First-principles data

Mn replacing Ni at the Σ11 (113)[1-10] STGB in fluorite-structure NiSi2, substituting on the most open Ni site, one solute atom per 0.72 nm² / DFT-r2SCAN (remark: not checked against measurements) / segregation energy from a substitutional site in bulk NiSi2 (negative if bound): 0.63 eV
As substituting for Si at the metastable form of the coincidence interface of Si-terminated NiSi2(111) with O-terminated α-quartz SiO2(0001), one solute atom per 0.88 nm², matched at 7:4 surface cells, rotated by 19.1°, SiO2 strained by 2.4% and 2.4% / RPBE (remark: not checked against measurements; an idealized interface, with no sites tried inside the SiO2; the partner has distorted; the clean interface may be only metastable) / segregation energy from a substitutional site in bulk NiSi2 (negative if bound) (most stable site): -1.03 eV